N diffusion along the Σ9 (114)[1-10] symmetric tilt grain boundary in bcc W by GGA-PBEsol (remark: the same calculation in r2SCAN missed its lab check) -> migration barrier of the interstitial N (along [1-10]) 1.01 eV, migration barrier of the interstitial N (along [22-1]) 2.99 eV